hydroxylated monoclinic ZrO2(-111), with 4.5 bridging OH per nm², carrying the product of O-H* + Ru(tmm)(CO)3 → O-Ru(CO)3(tmm·H)*, reaction Ru(CO)3(tmm·H)* + H2 → Ru(CO)2(tmm·H)(H2)* + CO, 1.33 nm² periodic slab, gas held at 10 Pa; transition-state theory on rev-vdW-DF2//r2SCAN+rVV10 (remark: not checked against measurements); E_A (Arrhenius) for volatile product desorption at 250 °C 0.29 eV; lg(k_des/s⁻¹) for gaseous product desorption, T = 250 °C 12.5
OH-terminated amorphous TiO2 (4.1 OH nm⁻²), reaction [C4H9S]* + MoO2Cl2 → Cl* + [C4H9S]MoO2Cl at a full inhibitor layer of butanethiol (bound by BuSH + OH* → C4H9S* + H2O; 2.7 per nm²), 1.46 nm² periodic slab, gas held at 10 Pa; transition-state theory on r2SCAN+rVV10 (remark: not checked against measurements; in the adsorbed product the ligand only bridges to the surface; one patch of a glass that a learned potential made; with estimated vibrations); E_A (Arrhenius) for volatile product desorption at 400 °C 1.43 eV; log10 of the attempt frequency for desorption of the volatile product in s⁻¹ at 400 °C 19.5; lg(k_des/s⁻¹) for gaseous product desorption, T = 400 °C 8.8
OH-terminated 4H-SiC(0001) (one OH per surface Si atom), reaction O-H* + MoO2Cl2 → O-MoO2Cl* + HCl, 0.98 nm² periodic slab, gas held at 10 Pa; transition-state theory on rev-vdW-DF2//r2SCAN+rVV10 (remark: not checked against measurements; on the hexagonally stacked one of this polytype's two terraces); E_A (Arrhenius) for volatile product desorption at 250 °C 0.21 eV; lg(k_des/s⁻¹) for gaseous product desorption, T = 250 °C 12.4
methylated a-SiO2 (SiOCH model) with 2.8 Si-CH3 and 1.4 OH per nm², reaction O-H* + Ru(acac)2(CO)2 → O-Ru(acac)(CO)2* + Hacac (Ru(acac)2(CO)2 = bis(acetylacetonato)dicarbonylruthenium) at a full inhibitor layer of bis(dimethylamino)dimethylsilane (bound by SiMe2(NMe2)2 + H* → SiC4H12N* + C2H7N; 0.7 per nm²), 1.45 nm² periodic slab, gas held at 10 Pa; transition-state theory on rev-vdW-DF2//r2SCAN+rVV10 (remark: not checked against measurements; one patch of a glass that a learned potential made; the slab may have a lower form; with estimated vibrations); E_A (Arrhenius) for volatile product desorption at 250 °C 0.99 eV; lg(k_des/s⁻¹) for gaseous product desorption, T = 250 °C 9.3
amorphous WO3 with 4.1 OH/nm² (model of the native oxide on W), reaction O-H* + HfI4 → O-HfI3* + HI, 1.46 nm² periodic slab, gas held at 10 Pa; transition-state theory on r2SCAN+rVV10 (remark: not checked against measurements; one patch of a glass that a learned potential made); E_A (Arrhenius) for volatile product desorption at 250 °C 0.30 eV; log10 of the attempt frequency for desorption of the volatile product in s⁻¹ at 250 °C 14.5; lg(k_des/s⁻¹) for gaseous product desorption, T = 250 °C 11.7
bare (0001) face of cobalt, reaction [C2H5O]* + MoO2Cl2 → Cl* + [C2H5O]MoO2Cl at a full inhibitor layer of ethanol (bound by EtOH → C2H5O* + ½ H2; 5.4 per nm²), 1.47 nm² periodic slab, gas held at 10 Pa; transition-state theory on optB88-vdW//r2SCAN+rVV10 (remark: not checked against measurements; the separated products may be too high; with estimated vibrations); E_A (Arrhenius) for volatile product desorption at 400 °C 1.27 eV; lg(k_des/s⁻¹) for gaseous product desorption, T = 400 °C 8.9
Cu2O(100) model of the Cu native oxide, with 5.6 bridging OH sites per nm², reaction [C4H9O3P]H* + Hf(NMe2)4 → [C4H9O3P]Hf(NMe2)3* + HNMe2 (Hf(NMe2)4 = tetrakis(dimethylamido)hafnium) at a full inhibitor layer of butylphosphonic acid (bound by BuPO3H2 + OH* → PC4H10O3* + H2O; 5.6 per nm²), less one molecule per cell,, 1.43 nm² periodic slab, gas held at 10 Pa; transition-state theory on r2SCAN+rVV10 (remark: not checked against measurements; a surface atom is drawn up, over an unknown barrier; its electronic state is in doubt; other bonds change too; the reference layer relaxed to a lower form; with estimated vibrations); E_A (Arrhenius) for volatile product desorption at 250 °C 0.40 eV; log10 of the attempt frequency for desorption of the volatile product in s⁻¹ at 250 °C 16.8; lg(k_des/s⁻¹) for gaseous product desorption, T = 250 °C 13.0
OH-terminated amorphous Al2O3 (7.2 OH nm⁻²), reaction OH* + triazole → C2H2N3* + H2O (triazole = 1,2,4-triazole), 1.11 nm² periodic slab, gas held at 10 Pa; transition-state theory on rev-vdW-DF2//r2SCAN+rVV10 (remark: not checked against measurements; one patch of a glass that a learned potential made; other bonds change too; the slab has a lower form); E_A (Arrhenius) for volatile product desorption at 250 °C 0.57 eV; lg(k_des/s⁻¹) for gaseous product desorption, T = 250 °C 11.3